HSE06 (relaxed in HSE06) predicts that F_i defect in amorphous In-Ga oxide, cation ratio In:Ga = 3:1 (mean over sites, EF = Ec, versus ½F2) (remark: a learned potential made the glass; not checked against measurements) has a defect formation energy E^f[X^q] for q = -1 of -2.67 eV. RPBE//rev-vdW-DF2 predicts that CH2CH2OH on Ru(0001) (remark: the same calculation in rev-vdW-DF2 missed its lab check) has a formation energy (gas-phase references: CH4, H2O, H2) of 2.50 eV. DD-PBE0 gives oxygen interstitial in melt-quenched amorphous InGaZnO4 (3 K/ps) (peroxide-type site, coordination in charge state 0: O_a (Ga 1.92 Å, In 2.22 Å), O_b (Ga 1.94 Å, In 2.14 Å), Fermi level: CBM, reference: ½O2) (remark: a learned potential made the glass; not checked against measurements, and a related check on crystals missed; a single hole may be bound too weakly; one site in one model) a defect formation energy E^f[X^q] for q = -1 of 0.12 eV. rev-vdW-DF2 predicts that cyclo-C(C)CCHCHCH adsorbed on Ir(111) (remark: this method missed its lab check) has a formation energy referenced to gas-phase CH4 and H2 of 6.56 eV. HISS gives an O vacancy holding one H in amorphous In-Ga-Zn oxide (In:Ga:Zn = 2:1:1) (mean over sites, Fermi level at the conduction band minimum, against ½O2 and ½H2) (remark: a learned potential made the glass; not checked against measurements) a defect formation energy E^f[X^q] for q = +1 of 3.72 eV. RPBE//rev-vdW-DF2 gives CH3N(CH2)NH2 on Ni(111) (remark: the same calculation in rev-vdW-DF2 missed its lab check) a formation energy (gas-phase references: CH4, NH3, H2) of 4.24 eV. r2SCAN+rVV10//rev-vdW-DF2 predicts that Rh(cod) adsorbed on Rh(111) (cod: 1,5-cyclooctadiene) (remark: the same calculation in rev-vdW-DF2 missed its lab check; the slab's lower magnetic state isn't used) has a reaction energy of formation from solid rhodium, gaseous CH4 and gaseous H2 of 7.48 eV. RPBE//rev-vdW-DF2 predicts that CCN/IrAl(110) with mixed Al/Ir termination (remark: the same calculation in rev-vdW-DF2 missed its lab check) has a formation energy (gas-phase references: CH4, NH3, H2) of 5.18 eV. r2SCAN+rVV10//rev-vdW-DF2 gives cyclo[C(CCH3)CCHCHCH] adsorbed on Si-terminated CoSi2(111) (remark: the same calculation in rev-vdW-DF2 missed its lab check) a formation energy referenced to gas-phase CH4 and H2 of 8.55 eV. HISS gives V_O near the a-Al2O3/a-InGa3Zn2O8 interface (d = 4.9 Å from interface 1 into a-InGa3Zn2O8, first shell 1 Ga / 1 In / 1 Zn, EF = EV (a-InGa3Zn2O8), μ ref. O2 molecule) (remark: one site in one model; a lower structure may be missing; not checked against measurements) an E^f (q = +2) of -2.81 eV. optB88-vdW//rev-vdW-DF2 gives SiI(CH3)2 on Mo(110) (remark: the same calculation in rev-vdW-DF2 missed its lab check; some starts fell apart, so it may be short-lived) a formation energy w.r.t. CH4(g) + SiH4(g) + HI(g) + H2(g) of -0.48 eV. rev-vdW-DF2 gives CH2N* on Si-terminated t-MoSi2(112) (remark: this method missed its lab check) a formation energy (gas-phase references: CH4, NH3, H2) of 0.99 eV. r²SCAN predicts that an interstitial N2 molecule in amorphous Ga-Zn oxide (Ga:Zn = 1:2) (at a site beside a void where it rests at charge 0 as an N2 molecule, with N bonded to no metal, and N bonded to no metal, Fermi level at the conduction band minimum, against N2 gas) (remark: a learned potential made the glass; not checked against measurements; without dispersion; one site in one model) has a defect formation energy E^f[X^q] for q = 0 of -0.01 eV. optB88-vdW//rev-vdW-DF2 predicts that AlH(N(CH3)2) adsorbed on Al/Rh-terminated RhAl(110) (remark: the same calculation in rev-vdW-DF2 missed its lab check) has a formation energy ΔEf with respect to solid aluminum and gaseous CH4, NH3 and H2 of -0.55 eV. HISS gives a near-interfacial H_i defect in the SiO2-on-Si(001) structure (model #3) (5.6 Å into the amorphous SiO2 from interface 1, bonded to 1 O at charge +1, bonded to 1 Si at charge -1, Fermi level at the VBM of Si, against H2 molecules) (remark: one site in one model; its depth differs with its charge; not checked against measurements) an E^f (q = -1) of 3.15 eV. r2SCAN+rVV10//rev-vdW-DF2 predicts that CH3CH2CH adsorbed on Si-terminated PtSi(011) (axes b < a < c) (remark: the same calculation in rev-vdW-DF2 missed its lab check) has a formation energy referenced to gas-phase CH4 and H2 of 2.14 eV. optB88-vdW//rev-vdW-DF2 gives SiCl3 on Co(0001) (remark: the same calculation in rev-vdW-DF2 missed its lab check) a formation energy (gas-phase references: HCl, SiH4, H2) of -3.88 eV. r2SCAN+rVV10//rev-vdW-DF2 gives CH3C(C)CH3 surface species on an Al3Ti(110) slab with aluminum termination (remark: the same calculation in rev-vdW-DF2 missed its lab check) a formation energy referenced to gas-phase CH4 and H2 of 3.83 eV. HISS predicts that N on O's site in amorphous In-Ga-Zn oxide (In:Ga:Zn = 10:1:1) (at an O site originally bonded to In at 2.11 Å, In at 2.18 Å, In at 2.20 Å, In at 2.44 Å, Fermi level at the conduction band minimum, against ½N2 and ½O2) (remark: a learned potential made the glass; not checked against measurements, and a related check on crystals missed; a single hole may be bound too weakly; one site in one model) has a defect formation energy E^f[X^q] for q = 0 of 4.67 eV. optB88-vdW//rev-vdW-DF2 predicts that CHCHCHCHCCH/TiN(100) with mixed N/Ti termination (remark: the same calculation in rev-vdW-DF2 missed its lab check) has a formation energy referenced to gas-phase CH4 and H2 of 8.35 eV. r²SCAN predicts that substitutional F on the O site in amorphous Ga-Zn-O (Ga:Zn = 5:1) (O site, pre-defect bonds to Ga of 1.81/1.87/1.96 Å, EF = EC, vs. ½F2 and ½O2) (remark: a learned potential made the glass; not checked against measurements; one site in one model) has a defect formation energy E^f[X^q] for q = +1 of -0.40 eV. HSE predicts that O_i defect in amorphous In-Zn oxide, cation ratio In:Zn = 1:3 (at a site where it rests at charge 0 as a peroxide ion, with O bonded to Zn at 1.99 Å, In at 2.20 Å, In at 2.52 Å, and O bonded to Zn at 1.95 Å, In at 2.14 Å, Fermi level at the conduction band minimum, against ½O2) (remark: a learned potential made the glass; not checked against measurements, and a related check on crystals missed; a single hole may be bound too weakly; one site in one model) has a defect formation energy E^f[X^q] for q = -1 of 0.73 eV. optB88-vdW//rev-vdW-DF2 gives CHCCHCC/CoAl(110) with mixed Al/Co termination (remark: the same calculation in rev-vdW-DF2 missed its lab check) a formation energy referenced to gas-phase CH4 and H2 of 6.10 eV. HSE gives a substitutional nitrogen impurity (N_O) in amorphous In-Ga-Zn-O of composition In:Ga:Zn = 1:3:2 (O site, pre-defect bonds to Ga of 1.87/1.87/1.88 Å, EF = EC, vs. ½N2 and ½O2) (remark: a learned potential made the glass; not checked against measurements, and a related check on crystals missed; one site in one model) a defect formation energy E^f[X^q] for q = +1 of 6.32 eV and a defect formation energy E^f[X^q] for q = -1 of 3.45 eV.